Calculated properties

1. clean Cu(111) surface, reaction Mn(EtCp)2 → C14H17Mn* + H* (by C-H scission; Mn(EtCp)2 = bis(ethylcyclopentadienyl)manganese), 0.88 nm² cell: r²SCAN+rVV10 (remark: crowded by its periodic images) Bader charge of the reacting Cu atom at the transition state 0.15 e, Bader charge of the reacting C atom at the transition state -0.26 e, Bader charge of the reacting H atom at the transition state -0.08 e